Calculated properties

| Compound | Symmetry | Case | Functional | Remark | Result |
|---|---|---|---|---|---|
| excess chlorine atom in a-Ru72B28 | - | mean across simulation boxes, uncorrected for zero-point motion | RPBE on rescaled r2SCAN geometries | not checked against measurements; a most stable site has a host atom moved to another place, and a lower one may have been missed; one hop may have a higher saddle; leaves out a cell with no converged saddle; for H in metallic glasses such barriers are mostly above the measured ones; a learned potential made the glass | activation energy for diffusion 2.42 eV |
| bare TiN(100) | - | ordered monolayer of the alcohol C12H26O (R-OH → RO* + ½ H2, R = dodecyl), 3.2 molecules per nm², 2 per cell | optB88-vdW on rev-vdW-DF2 geometries | not checked against measurements | SAM formation energy per molecule vs the unfunctionalized surface and gas-phase precursor (negative if exothermic) -2.76 eV |
| AlAs | - | (C_As + Te_As) complex, lowest formation energy configuration for each q | HSE06 | not checked against measurements | lowest eigenvalue of the elastic dipole tensor in charge state 0 (positive for lattice expansion) -9.4 eV; second-largest principal component of the elastic dipole tensor for charge state 0 (positive if the defect expands the lattice) -9.4 eV; maximum eigenvalue of the elastic dipole tensor Pij for q = 0 (positive = expansive) -8.0 eV |
| α-Al2O3 | R-3c, No. 167 | (C_O + C_O) complex, lowest formation energy configuration for each q | HSE06 | the supercell may bias an open shell's anisotropy; not checked against measurements | ε(+1/0) − E_VBM at ΔV/V = -1.5% (hydrostatic) 4.085 eV; ε(+1/0) − E_VBM at ΔV/V = +1.5% (hydrostatic) 4.139 eV; ε(+1/0) − E_VBM at -2% biaxial (001) strain 4.131 eV; CTL (+1/0) from the valence band edge at -1% strain, [100] uniaxial loading, most favourable orientation 4.083 eV; CTL (+1/0) from the valence band edge at +1% strain, [100] uniaxial loading, most favourable orientation 4.053 eV |
| α-cristobalite SiO2(101) with 4.9 single silanols per nm² | - | Sb atom (in C4H12N2Sb; bonded to 2 N, and to O of the surface) of the adsorbed product of the step O-H* + Sb(NMe2)3 → O-Sb(NMe2)2* + HNMe2, coverage 0.61 per nm² | r2SCAN on r2SCAN+rVV10 geometries | the product may have lower forms; less sure, as electrons probably drifted into a level that the hole pulls down | Bader charge on Sb in the core-hole state, including the charge of the hole 2.03 e; Bader electron gain ΔN of the adsorbate in response to core ionization (overestimates the transferred charge) 0.20 |
| monoclinic (P21/c) Hf0.75Zr0.25O2 with Gd on 12.5% of the cation sites and compensating vacancies on 3.12% of the O sites | - | stress-free, one quasi-random Hf21Zr7Gd4O62 cell | r2SCAN+rVV10 | - | β angle 98.8 degrees; volume per cation site 35.30 Å³ |
| reaction Al(CH2CHCH2)(N(CH3)2)2* → Al(N(CH3)2)2* + CH2CHCH2* on Al-terminated Ni2Al3(10-11) | - | - | r2SCAN+rVV10//rev-vdW-DF2 | the same calculation in rev-vdW-DF2 missed its lab check; the barrier may be too low, as DFT didn't follow the whole path; the barrier may be far too high, as the path may not begin at the reactant's lowest pose | reaction barrier measured from the adsorbed reactant 0.69 eV; transition-state energy relative to the gas-phase reactant -3.02 eV |
| clean GaAs(110) | - | C atom (bonded to 3 H and Pt; C-Pt 2.03 Å) of intact adsorbed Pt(MeCp)Me3, adsorbed at a surface density of 0.74 × 10¹⁴ per cm² | r2SCAN ΔSCF on r2SCAN+rVV10 geometries | not checked against measurements; partly dissociated, with a bond stretched by over 18% | initial-state part of the C 1s shift (relative to C bonded to 3 H and Pt in gaseous Pt(MeCp)Me3) 1.74 eV |
| dissociation of adsorbed AlH(CH3)2 into adsorbed Al(CH3)2 and H on Al/Sc-terminated Al3Sc(111) with 8.6 preadsorbed Br atoms per nm² | - | supercell area of 1.16 nm² | harmonic transition-state theory on rev-vdW-DF2 | this method missed its lab check on clean surfaces' barriers; the saddle has no imaginary mode on a rigid slab; any barrier to entering the layer is left out | log10(reaction probability per collision from the gas) at 300 °C, site blocking by the layer ignored 0.0 |
| ZnTe | - | Ni_Zn defect, μ_tot(q = 0) = 2 μB, μ_tot(q = -1) = 1 μB | r2SCAN | - | mass-weighted displacement ΔQ between charge states 0 and -1 2.80 amu^½ Å; peak atomic displacement for the 0/-1 charge-state pair 0.12 angstrom |
| Ge-doped In2O3 (Ia-3, 4.8×10²⁰ cm⁻³, 1.56% of In sites substituted) | - | dopants: neutral and periodic, site neighbors: 6 O, lattice: undoped r2SCAN, site symmetry: -3, SOC: off | r2SCAN | not checked against measurements; another form is close in energy, and other methods may prefer it | doped-to-undoped band velocity ratio at the Fermi surface, corrected for supercell band folding 1; unfolded spectral weight at the Fermi level 98 %; Ge-projected weight of the band at EF 1.2 %; contribution of the replaced host atom to the band at the Fermi surface before doping 0.9 % |
| CuAu-ordered AlGaAs2 | P-4m2, No. 115 | Mn_i defect, chemically ordered alloy | r2SCAN | - | Bader charge of the Mn atom in charge state +2 0.93 e; Bader charge of the Mn atom in charge state +1 0.75 e; Bader charge of the Mn atom in charge state 0 0.51 e |
| amorphous InGaZnO_x (In/Ga/Zn molar ratio 2/1/1) | - | Ga atom (with a share of the trapped electrons; neighbours O at 1.87, 1.95 and 1.96 Å; nearest metal In at 2.66 Å; 1.62 Å from the defect) at an O vacancy with one H 2.3 Å away (charge -1; as H on metal; the missing O was bonded to 1 In, 1 Ga and 1 Zn; the metals nearest to the vacant site are Ga at 1.6 Å, In at 1.8 Å, Zn at 2.6 Å, Zn at 2.9 Å and Ga at 3.4 Å) | r2SCAN | such values missed their lab check; a learned potential made the glass; metals trap two of the electrons, and in HSE06 such forms are almost never as stable as charge +1 | ⁷¹Ga quadrupolar coupling constant C_Q -24.5 MHz; asymmetry ηQ of the quadrupole coupling tensor 0.75 |
| amorphous InGaZnO_x (In/Ga/Zn molar ratio 1/1/4) | - | O atom (neighbours Zn at 1.88 Å (which has 4 O), Zn at 1.92 Å (4 O), In at 2.27 Å (6 O), Zn at 2.47 Å (4 O); 2.57 Å from the defect) at an O vacancy with one H 2.9 Å away (charge -1; as H on metal; the missing O was bonded to 4 Zn; the metals nearest to the vacant site are Zn at 1.1 Å, Zn at 1.6 Å, Zn at 2.2 Å, Zn at 3.2 Å and Zn at 3.3 Å) | r2SCAN | such values missed their lab check; a learned potential made the glass; metals trap two of the electrons, and in HSE06 such forms are almost never as stable as charge +1; includes a lasting rearrangement of the glass | ¹⁷O NMR quadrupolar coupling parameter C_Q -1.09 MHz; asymmetry ηQ of the quadrupole coupling tensor 0.34 |
| amorphous Ga-Zn oxide (Ga:Zn = 1:2) | - | Ga atom (bonded to 4 O; 3.62 Å from the defect) at interstitial H (charge -1; as a hydroxyl; nearest metals Zn at 2.4 Å, Zn at 2.5 Å, Ga at 2.6 Å, Zn at 2.7 Å and Ga at 3.2 Å) | r2SCAN | such values missed their lab check; a learned potential made the glass; the structure isn't a minimum in HSE06; metals trap two of the electrons, and in HSE06 such forms are almost never as stable as charge +1; includes a lasting rearrangement of the glass | ⁷¹Ga quadrupolar coupling constant C_Q -5.9 MHz; asymmetry ηQ of the quadrupole coupling tensor 0.64 |
| Pca2₁ Hf0.5Zr0.5O2 with 6.25% Ag on cation sites, compensated by vacancies on 4.69% of O sites | - | unstressed, one Hf15Zr15Ag2O61 SQS, uniform polarization inversion, SA-type oxygen displacement across the cation planes, Pbcm structure on the path | PBEsol | not checked against measurements | polarization reversal barrier 166.9 meV per formula unit; energy of the switched state relative to the initial state, with the dopant sites unchanged 18.3 meV per formula unit; spontaneous polarization Ps (half the switched charge along c) 65.3 μC/cm² |
| 4H-SiC | - | (B_C + S_C) complex, 4H polytype, charge 0, spin 1/2, on the hexagonal site of C and the quasi-cubic site of C, about C1 symmetry, nucleus: S with 4 Si at 2.16 to 2.28 Å, part of the defect, 2.28 Å from the atom with the most spin | DD-PBE0 on HSE06 geometries | probably depends on the cell's size | CQ(³³S) 4.19 MHz; net spin within the atom's Voronoi cell 0.025 electrons |
| decomposition SiI2OCH(CH3)2* → CH3CH(CH3)O* + SiI2* on Si/Ti-terminated C54-structured TiSi2(131) (axes a < b < c) | - | - | rev-vdW-DF2 | further bonds break past the saddle | dTS(O-Si), breaking bond 2.51 angstrom; imaginary frequency of the transition state (magnitude, rigid slab) 142 cm^-1; net Bader charge of the adsorbate at the transition state -0.86 e; ZPVE correction to the forward barrier height -0.03 eV |
| the aqueous cleavage of the Si-P bond of SiH2(OH)-PH2 (a cluster model of phosphorus-doped silicon) by HF with H3O⁺ | - | 3 further explicit waters, etchant at 1 mol/L, its parts already together, associative path | ωB97M-V/SMD//B3LYP-D4 | this method missed its lab check; no saddle was found, so a constrained structure stands in for it; in ωB97M-V/SMD it lies below a neighboring minimum, so is no barrier from that side | ΔG‡ for Si-O bond formation via TS3 measured from the separated reactants at 25 °C -1.2 kJ mol⁻¹ |
| low-density amorphous InGaZnO4 (mass density 5.53 g/cm³) containing an H_i defect | - | model 8 (168 atoms/cell) | DD-PBE0 + transition-state theory with r2SCAN prefactors | a learned potential made the glass; the activation energy is too high, to judge by measurements | log D (base 10, D in cm²/s) at 100 °C with EF pinned at the CBM and trapping in the -1 charge state -22.3; log D (base 10, D in cm²/s) at 200 °C with EF pinned at the CBM and trapping in the -1 charge state -17.8; log D (base 10, D in cm²/s) at 300 °C with EF pinned at the CBM and trapping in the -1 charge state -14.8; log D (base 10, D in cm²/s) at 400 °C with EF pinned at the CBM and trapping in the -1 charge state -12.7 |
| orthorhombic Hf0.5Zr0.5O2 thin film between (111)-oriented TiN electrodes, with 5.6 additional oxygen atoms per square nanometer | - | O atom (bonded to 2 Hf at 2.10 to 2.29 Å and 3 Ti at 2.14 to 2.40 Å; 3.3 Å from the defect's centre; 1.5 Å outside the electrode's outer plane that the polarization points towards) at F on O's site (3.8 Å into the orthorhombic Hf0.5Zr0.5O2 from the electrode's outer plane that the polarization points towards) in a stack | PBEsol ΔSCF on r2SCAN geometries | atoms' shifts narrowly missed their lab check; one small model of the interface; the oxide has a head-to-head domain wall; the shift's zero is unsure by a few tenths of an eV | O 1s binding-energy shift relative to the defect-free orthorhombic Hf0.5Zr0.5O2 mean line, 3–5.5 Å from the metal interface 0.21 eV; initial-state part of the O 1s shift (relative to the mean line 3 to 5.5 Å from the metal in the orthorhombic Hf0.5Zr0.5O2 without the defect) 0.72 eV; final-state (screening) part of the O 1s shift (relative to the mean line 3 to 5.5 Å from the metal in the orthorhombic Hf0.5Zr0.5O2 without the defect) -0.51 eV |
| substitutional H replacing one N atom at a depth of 2.4 Å beneath the N-terminated ε-TaN(10-11) surface | - | - | RPBE on rescaled rev-vdW-DF2 geometries | the same calculation in rev-vdW-DF2 missed its lab check on pure metals; metastable, as the impurity lies lower away from the site | substitution energy (H taken from gaseous ½ H2, N returned to gaseous NH3 minus 3/2 H2) 2.00 eV; segregation energy ΔE_seg referenced to a like site 4.8 Å beneath the surface (negative values favour this site) -0.45 eV |
| unsupported (101) nanosheet comprising 6 cationic layers of t-ZrO2 (P42/nmc) | - | 3.6 × 3.6 × 5.2 Å indexing cell, bare, 1 Zr replaced by Hf per 45 Å² cell, dopants in the second cation layer | r2SCAN on r2SCAN+rVV10 geometries | the same calculation in r2SCAN+rVV10 missed its lab check | segregation energy from the film's middle (negative if favorable) -0.008 eV per Hf |
| reaction N2* → 2 N* on Si-terminated NbSi2(10-12) precovered with 5.9 N per nm² | - | supercell area of 1.53 nm² | RPBE//rev-vdW-DF2 | the surface itself rearranges; counts from the reactant's rearranged layer | transition-state energy relative to the gas-phase reactant 1.47 eV; change in transition-state energy from the clean surface, with both energies relative to the gas 0.47 eV |
| aqueous half-reaction [Cu(C6H6NO6)(H2O)2]⁻ + e⁻ ⇌ [Cu(C6H6NO6)(H2O)]²⁻ + H2O | - | ligand, in any protonation state: nitrilotriacetate | ωB97M-V/SMD//B3LYP-D4 with 12 explicit outer waters | the method's mean absolute error on like measurements is 0.19 V | standard redox potential (vs. SHE) -0.34 V |
| TiC | Fm-3m | interstitial Os | r2SCAN | - | Bader charge on Os -0.48 e; Os magnetic moment 0 Bohr magnetons; relaxation volume 22.4 Å³; closest Os-C contact 2.18 angstrom; closest Os-Ti contact 2.25 angstrom |
| amorphous InGaZnO_x (In/Ga/Zn molar ratio 10/1/1) | - | O atom (bonded to 3 In; 3.23 Å from the defect) at an O vacancy with one H 2.3 Å away (charge -1; as H on metal; the missing O was bonded to 3 In; the metals nearest to the vacant site are In at 1.5 Å, In at 1.9 Å, In at 2.3 Å, In at 3.1 Å and In at 3.5 Å) | r2SCAN | such values missed their lab check; a learned potential made the glass; it may ionize in a larger cell; metals trap two of the electrons, and in HSE06 such forms are almost never as stable as charge +1 | ¹⁷O NMR quadrupolar coupling parameter C_Q 4.46 MHz; asymmetry ηQ of the quadrupole coupling tensor 0.37 |
| V_O–F complex near the o-Hf0.5Zr0.5O2(100)/a-Al2O3 interface | - | d_int = 0.7 Å (in a-Al2O3, from interface #1) | HISS | one site in one model; a lower structure may be missing; not checked against measurements | passivation reaction energy (negative if exothermic) exchanging atoms with F2 molecules, Fermi level at mid-gap of orthorhombic Hf0.5Zr0.5O2 -4.52 eV; passivation reaction energy (negative if exothermic) from HF, releasing 1/2 H2 (Fermi level at mid-gap of orthorhombic Hf0.5Zr0.5O2) -1.48 eV |
| orthorhombic Ni2Si | Pnma, No. 62 | vacancy-assisted Pt migration, Ni-substitutional, in a pair with V_Ni, axes chosen so that c > a > b, rich limits at Δμi = 0 or zero vacancy formation energy, whichever is reached first, without other compounds | optB86b-vdW on r2SCAN geometries | the same calculation in r2SCAN missed its lab check; diffusion in real samples may be far faster | activation energy of diffusion with equilibrium vacancies, Ni-rich 2.28 eV; activation energy of diffusion with equilibrium vacancies, Si-rich 1.48 eV |
| amorphous InGaZnO_x (In/Ga/Zn molar ratio 5/1/6) | - | O atom (neighbours Zn at 1.95 Å (which has 4 O), Zn at 2.07 Å (3 O), In at 2.24 Å (5 O), In at 2.30 Å (6 O); 2.66 Å from the defect) at an O vacancy with one H 2.7 Å away (charge 0; as H on metal; the missing O was bonded to 1 In and 3 Zn; the metals nearest to the vacant site are Zn at 1.9 Å, Zn at 2.0 Å, In at 2.2 Å, Zn at 2.2 Å and Zn at 3.1 Å) | HSE06 on r2SCAN geometries | not checked against measurements; a learned potential made the glass; it may ionize in a larger cell; this form is never the stable one in HSE06 | contact hyperfine parameter for O-17 -45.4 MHz; ¹⁷O hyperfine tensor eigenvalue closest to zero -39.8 MHz; intermediate-magnitude principal component of the oxygen-17 hyperfine interaction -40.1 MHz; ¹⁷O hyperfine tensor eigenvalue of greatest magnitude -56.2 MHz |
| regular O atom (as a self-trapping site) near the interface of amorphous HfO2 on amorphous SiO2 | - | layer: amorphous HfO2, distance from interface 2: 0.6 Å, bonded atoms: 1 Hf + 1 Si | HISS | one site in one model; the glass itself may hold the carrier; the same calculation in HSE06 missed its lab check | trap energy ET − EV for the +1/0 transition, with respect to the a-HfO2 valence band 0.66 eV |
| Ge vacancy with added 2 H near the interface of pseudomorphic Si0.5Ge0.5 on Si(001) | - | 3.5 Å from interface 1 on the Si0.5Ge0.5 side | HSE06 | one site in one model; this method missed its lab check | 0/-1 trap level above the Si0.5Ge0.5 valence band edge 0.44 eV |